Computed values

GaAl2N2As (I-4m2, no. 119); HSE06; calculated band gap: 0.00 eV
Pb2Mg2S3Se (Pmm2, no. 25); GW (G0W0@r²SCAN); calculated band gap: 1.72 eV
Ba4Zn3HgAs4 (P1), on the lattice of Ca4Zn3HgAs4; HSE06; calculated band gap: 0.75 eV
In3Ga2AsSb4 (R3m, no. 160); r²SCAN+SOC; calculated band gap: 0.00 eV
BaAu3Si (I4mm, no. 107); optB86b-vdW; calculated band gap: 0.00 eV
CaOBr (C2/m, no. 12); optB88-vdW; calculated band gap: 2.78 eV
scandium(III) selenide (Immm, no. 71); revM06; calculated band gap: 3.02 eV [measured: Sc2Se3 (Fddd): band gap 2.13 eV]
Nb4ZnGeC2 (P-6m2), on the lattice of Nb4AlGeC2; rSCAN; calculated band gap: 0.00 eV
CoNiAl5 (Cm, no. 8); SCAN; calculated band gap: 0.00 eV
Hg3BeSeTe3 (Pmm2, no. 25); MN15; calculated band gap: 1.68 eV
Sr3SeTe2 (P-3m1, no. 164), lattice parameters set to Ba3SeTe2 values; PBEsol+D3(BJ); calculated band gap: 1.85 eV
AsSe2 (C2/m, no. 12); DD-PBE0; calculated band gap: 0.87 eV